Calculated properties

| crystal | functional | remark | result |
|---|---|---|---|
| CdSe (110) (F-43m) covered by InP (110) (F-43m) | r²SCAN+rVV10 | - | ideal work of adhesion 1.25 J/m^2; min. cross-interface atomic distance 2.53 Å; interface dipole potential step -0.11 eV |
| P3121 BeF2(10-10) on R-3c AlF3(01-12) | r²SCAN+rVV10 | - | ideal work of separation (W_sep) 2.08 J/m^2; smallest cross-interface atomic separation 1.55 Å; interface dipole barrier -1.10 eV |
| Pm-3m YbIn(110) on I4/mcm W2B(101) | r²SCAN+rVV10 | - | ideal work of separation (W_sep) 3.20 J/m^2; smallest cross-interface atomic separation 2.58 Å; contact potential -0.71 eV |
| Ni3Sn4 (001) (C2/m) covered by TiAl (110) (P4/mmm) | r²SCAN+rVV10 | - | ideal work of separation (W_sep) 3.23 J/m^2; smallest cross-interface atomic separation 2.56 Å; contact potential -0.24 eV |
| film of CuPd (110) on O-terminated PtCoO2 (0001) | r²SCAN+rVV10 | - | separation work 2.79 J/m^2; work of adhesion W_ad (at most 2γ_metal) 2.79 J/m^2; contact angle 65 °; film–substrate separation 1.96 Å |
| HfO2 (100) (Pca2_1) covered by Na3P (10-11) (P6_3/mmc) | r²SCAN+rVV10 | - | ideal work of separation (W_sep) 0.73 J/m^2; smallest cross-interface atomic separation 2.31 Å; interface dipole barrier -1.70 eV |
| P63/mmc Tl(0001) on P41212 SiO2(001) | r²SCAN+rVV10 | this method failed a lab check: work of separation | ideal work of separation (W_sep) 1.21 J/m^2 |
| PbTiO3 (100) (P4mm) covered by SiGe (110) (F-43m) | r²SCAN+rVV10 | - | ideal work of separation (W_sep) 1.03 J/m^2; smallest cross-interface atomic separation 1.62 Å; interface dipole barrier 1.13 eV |
| bilayer AuAgCl4 | r²SCAN+rVV10 | - | work of adhesion (W_ad) 0.229 J/m^2; k_s 20.5 GPa/nm; vertical distance between the layers' facing surface atoms 2.460 Å |
| Y2BiO2 (103) (I4/mmm) covered by WN (10-10) (P-6m2) | r²SCAN+rVV10 | - | ideal work of separation (W_sep) 1.38 J/m^2; smallest cross-interface atomic separation 2.04 Å; contact potential 1.54 eV |
| MgGeN2 (010) (Pna2_1) covered by P (010) (Cmce) | r²SCAN+rVV10 | - | ideal work of separation (W_sep) 0.62 J/m^2; smallest cross-interface atomic separation 1.70 Å; interface dipole barrier 0.71 eV |
| Ge2Sb2Te5 (0001) (P-3m1) covered by ZnTe (111)B (F-43m) | r²SCAN+rVV10 | - | ideal work of separation (W_sep) 0.37 J/m^2; smallest cross-interface atomic separation 2.69 Å; interface dipole barrier 1.34 eV |
| SrO (100) (Fm-3m) covered by Pt2Si (112) (I4/mmm) | r²SCAN+rVV10 | this method failed a lab check: work of separation | ideal work of separation (W_sep) 0.94 J/m^2 |
| BiFeO3 (11-20) (R3c) covered by Pt2Si (112) (I4/mmm) | r²SCAN+rVV10 | this method failed a lab check: work of separation | ideal work of separation (W_sep) 1.89 J/m^2 |
| Pm-3m BaNbO3(100) on Cmcm NbB(010) | r²SCAN+rVV10 | - | ideal work of separation (W_sep) 2.94 J/m^2; smallest cross-interface atomic separation 2.09 Å; contact potential -1.72 eV |
| Hf (0001) (P6_3/mmc) covered by TiSe2 (0001) (P-3m1) | r²SCAN+rVV10 | - | ideal work of separation (W_sep) 2.27 J/m^2; smallest cross-interface atomic separation 2.61 Å; contact potential 0.94 eV |